First-principles data

Th4SiBi3 (P2/c); r²SCAN+rVV10; net moment: 0.00 μB/atom
Sc5HfN4 (C2/m); r²SCAN; density: 5.46 g/cm³; energy above competing phases: 55 meV/atom; cohesive energy: 6.27 eV/atom; states at Fermi level: 0.33 per eV per atom
La3CuSiSe7 (P63); r²SCAN+rVV10; bulk modulus: 59 GPa
Li2HfO3 (Cmmm); DD-RSH-CAM with spin-orbit coupling; computed excess of the least direct gap over the band gap by DD-RSH-CAM: 0.46 eV
Ca3IrSi3 (Cmcm); r²SCAN, for the best-conducting or the mean polarisation (remark: above a zero of ε1 at 1.10 eV that is too damped to count); energy of the lowest plasmon for the best-conducting or the mean polarisation: 15.03 eV
1T-SnSe2 (P-3m1); r²SCAN's bands fitted to HSE06's (with spin-orbit coupling); band gap of the bands used, in HSE06 with spin-orbit coupling: 1.07 eV
Ba2SrMoO6 (P21/c); r²SCANh; electronic permittivity: 4.16; lowest optical vibration at Γ: 44 cm⁻¹; highest vibration at Γ, with the longitudinal shift: 799 cm⁻¹
AgCd2AlTe4 (I-42m); Boltzmann equation in the hybrid HSE06; share of the lattice thermal conductivity that is tunnelling between modes at 300 K by the Boltzmann equation in HSE06: 3.04 %; ratio of the best direction's lattice thermal conductivity to the worst's at 300 K by the Boltzmann equation in HSE06: 1.03; lattice thermal conductivity in its worst direction at 300 K by the Boltzmann equation in HSE06: 2.56 W/(m K); mean width of the phonons, as a share of their frequency, at 300 K by the Boltzmann equation in HSE06: 2.21 %; mean lattice thermal conductivity in HSE06 at 300 K: 2.6 W/(m K)
MgNi2F6 (P-31m), temperature: 300, mass of: Mg, mass: 87.6; Boltzmann equation in r²SCAN+U, with Mg's mass set to 87.6 (remark: without scattering by spins); mean lattice thermal conductivity at 300 K by the Boltzmann equation in r2SCAN+U, with one element's mass changed: 9.65 W/(m K); lattice thermal conductivity in its best direction at 300 K by the Boltzmann equation in r2SCAN+U, with one element's mass changed: 10.03 W/(m K); lattice thermal conductivity in its worst direction at 300 K by the Boltzmann equation in r2SCAN+U, with one element's mass changed: 8.88 W/(m K); ratio of the best direction's lattice thermal conductivity to the worst's at 300 K by the Boltzmann equation in r2SCAN+U, with one element's mass changed: 1.13; mean lattice thermal conductivity with one isotope of each element at 300 K by the Boltzmann equation in r2SCAN+U, with one element's mass changed: 9.83 W/(m K); lattice thermal conductivity along a at 300 K by the Boltzmann equation in r2SCAN+U, with one element's mass changed: 10.03 W/(m K)
double perovskite Ba2DyReO6; r²SCAN (remark: 4f levels left out); computed band gap: 0.00 eV
Ni7Al (I4/mmm); GGA-PBEsol; net moment: 0.32 μB/atom
tricalcium uranate (R-3); Boltzmann equation in r²SCAN; share of the lattice thermal conductivity that is tunnelling between modes at 300 K by the Boltzmann equation in r2SCAN: 6.80 %; ratio of the lattice thermal conductivity in r2SCAN at 300 K in the best direction to that in the worst: 1.05; lattice thermal conductivity in r2SCAN at 300 K in the worst direction: 6.03 W/(m K); mean width of the phonons, as a share of their frequency, in r2SCAN at 300 K: 1.6 %; mean lattice thermal conductivity at 300 K by the Boltzmann equation in r2SCAN: 6.22 W/(m K)
ordered GaSb0.75P0.25 (I-42m); r²SCAN+rVV10; bulk modulus: 63 GPa
spinel Y2CdTe4; r²SCAN; net moment: 0.00 μB/atom
ZrPtGe (Pnma); r²SCAN; computed band gap: 0.00 eV
TmTaGe (P4/nmm); r²SCAN; width of the hyperbolic range of photon energy: 0.00 eV; chroma C*: 3; lightness L*: 74.4; redness a*: 3; yellowness b*: 0.0; least plasma energy over polarisations: 2.29 eV